DFT results

r2SCAN+rVV10 with HSE06 band edges gives F-43m CdSe(100) on P63/mmc MoTe2(0001), fit 2 a valence offset (film less substrate) of -0.180 eV and a conduction offset (film less substrate) of 0.00172 eV. r2SCAN+rVV10 with HSE06 band edges gives a film of orthorhombic PbZrO₃ (001) on cubic Cu₃TaTe₄ (100) a valence offset (film less substrate) of -0.846 eV and a conduction offset (film less substrate) of 1.05 eV. r2SCAN+rVV10 with HSE06 band edges predicts that a film of cubic BP (110) on tetragonal Si₃Ge (112) [diamond structure (110)] has a valence offset (film less substrate) of -0.168 eV and a conduction offset (film less substrate) of 0.958 eV. r2SCAN+rVV10 with HSE06 band edges predicts that Fd-3m MgAl2O4(110) on P-4m2 AlInP2(112) [zincblende (110)] has a valence offset (film less substrate) of -3.30 eV and a conduction offset (film less substrate) of 1.78 eV. r2SCAN+rVV10 with HSE06 band edges gives P63mc ZnS(10-10) [4H polytype] on Pc Ag2ZnSiS4(010) a valence offset (film less substrate) of -0.103 eV and a conduction offset (film less substrate) of 0.359 eV. r2SCAN+rVV10 with HSE06 band edges gives a film of cubic HfPdSn (110) on TiO₂ (110) [P4₂/mnm] a valence offset (film less substrate) of 2.81 eV and a conduction offset (film less substrate) of 0.0196 eV. r2SCAN+rVV10 with HSE06 band edges gives a film of cubic RbH (100) on tetragonal K₂HgO₂ (001) a valence offset (film less substrate) of 0.340 eV and a conduction offset (film less substrate) of 0.955 eV. r2SCAN+rVV10 with HSE06 band edges predicts that a film of rhombohedral AlF₃ (011̄2) on rhombohedral InSe (0001) has a valence offset (film less substrate) of -7.84 eV and a conduction offset (film less substrate) of 1.78 eV. r2SCAN+rVV10 with HSE06 band edges gives a film of orthorhombic MoO₃ (100) on tetragonal HgCdTe₂ (100) [zincblende (110)] a valence offset (film less substrate) of -3.35 eV and a conduction offset (film less substrate) of -0.577 eV. r2SCAN+rVV10 with HSE06 band edges gives a film of rhombohedral RbLuO₂ (0001) on tetragonal YPO₄ (110), lattice match 2 a valence offset (film less substrate) of 5.78 eV and a conduction offset (film less substrate) of 3.08 eV. r2SCAN+rVV10 with HSE06 band edges gives a film of cubic ZnSe (110) on orthorhombic Ag₂GeO₃ (001) a valence offset (film less substrate) of -0.109 eV and a conduction offset (film less substrate) of 0.994 eV. r2SCAN+rVV10 with HSE06 band edges gives a film of orthorhombic PdSe₂ (001) on cubic BN (100) a valence offset (film less substrate) of 0.788 eV. r2SCAN+rVV10 with HSE06 band edges predicts that a film of cubic SrS (100) on tetragonal BiOF (001) has a valence offset (film less substrate) of 2.48 eV and a conduction offset (film less substrate) of 1.70 eV. r2SCAN+rVV10 with HSE06 band edges predicts that a film of tetragonal Ca₂ZnN₂ (110) on tetragonal CaWO₄ (101) has a valence offset (film less substrate) of 4.00 eV and a conduction offset (film less substrate) of 0.0202 eV. r2SCAN+rVV10 with HSE06 band edges predicts that a film of cubic KI (100) on orthorhombic CaPtO₃ (110) has a valence offset (film less substrate) of -0.0354 eV and a conduction offset (film less substrate) of 1.57 eV. r2SCAN+rVV10 with HSE06 band edges gives P2/c MgWO4(110) on Fm-3m Rb2TeCl6(110) a valence offset (film less substrate) of -1.53 eV and a conduction offset (film less substrate) of 0.205 eV. r2SCAN+rVV10 with HSE06 band edges gives P-3m1 La2O3(0001) on P2/c GdTaO4(010) (remark: 4f levels left out) a valence offset (film less substrate) of 1.03 eV and a conduction offset (film less substrate) of 0.700 eV. r2SCAN+rVV10 with HSE06 band edges gives a film of tetragonal SmSF (001) on cubic Na₂S (111) (remark: 4f levels left out) a valence offset (film less substrate) of -1.50 eV and a conduction offset (film less substrate) of -3.04 eV. r2SCAN+rVV10 with HSE06 band edges predicts that P63/mmc WSe2(0001) on I41/amd ZrSiO4(100) has a valence offset (film less substrate) of 3.59 eV and a conduction offset (film less substrate) of -1.49 eV. r2SCAN+rVV10 with HSE06 band edges gives C2/c Y2SiO5(20-1) on Pnma Ca3SiO(100) a valence offset (film less substrate) of -5.62 eV and a conduction offset (film less substrate) of 0.389 eV. r2SCAN+rVV10 with HSE06 band edges gives a film of orthorhombic Sr₂Si (100) on rhombohedral SrCN₂ (112̄0) a valence offset (film less substrate) of 3.19 eV and a conduction offset (film less substrate) of -0.426 eV. r2SCAN+rVV10 with HSE06 band edges gives a film of cubic LiBr (100) on monoclinic HfO₂ (101̄) a valence offset (film less substrate) of 0.303 eV and a conduction offset (film less substrate) of 0.771 eV. r2SCAN+rVV10 with HSE06 band edges gives F-43m GaAs(110) on Fdd2 Sr3As4(010) a valence offset (film less substrate) of -0.0804 eV and a conduction offset (film less substrate) of 0.0949 eV. r2SCAN+rVV10 with HSE06 band edges predicts that a film of cubic RbI (100) on cubic Si (100), lattice match 3 has a valence offset (film less substrate) of -3.12 eV and a conduction offset (film less substrate) of 0.368 eV. r2SCAN+rVV10 with HSE06 band edges predicts that a film of tetragonal SnO (001) on orthorhombic SrBi₂Ta₂O₉ (100) has a valence offset (film less substrate) of 3.12 eV and a conduction offset (film less substrate) of -0.373 eV. r2SCAN+rVV10 with HSE06 band edges predicts that a film of rhombohedral KLaO₂ (101̄4) on tetragonal Sr₂TiO₄ (001) has a valence offset (film less substrate) of -0.0464 eV and a conduction offset (film less substrate) of 1.55 eV. r2SCAN+rVV10 with HSE06 band edges predicts that a film of tetragonal InGaP₂ (001) [zincblende (100)] on cubic Ar (100) has a valence offset (film less substrate) of 5.58 eV and a conduction offset (film less substrate) of -3.05 eV. r2SCAN+rVV10 with HSE06 band edges predicts that a film of trigonal MgBr₂ (0001) on orthorhombic BaTiO₃ (100) has a valence offset (film less substrate) of -0.617 eV and a conduction offset (film less substrate) of 1.33 eV. r2SCAN+rVV10 with HSE06 band edges gives a film of tetragonal SrMoO₄ (101) on hexagonal ZnO (101̄0), lattice match 2 a valence offset (film less substrate) of -1.01 eV and a conduction offset (film less substrate) of 1.65 eV. r2SCAN+rVV10 with HSE06 band edges predicts that a film of orthorhombic AlGaN₂ (100) [wurtzite (11-20)] on monoclinic TaON (100) has a valence offset (film less substrate) of -0.683 eV and a conduction offset (film less substrate) of 0.629 eV. r2SCAN+rVV10 with HSE06 band edges gives a film of HfO₂ (010) [Pbca] on monoclinic Y₂MoO₆ (010) a valence offset (film less substrate) of -0.589 eV and a conduction offset (film less substrate) of 2.09 eV. r2SCAN+rVV10 with HSE06 band edges gives a film of orthorhombic GdScO₃ (001) on trigonal Ge₃N₄ (101̄0) (remark: 4f levels left out) a valence offset (film less substrate) of -0.983 eV and a conduction offset (film less substrate) of 1.48 eV.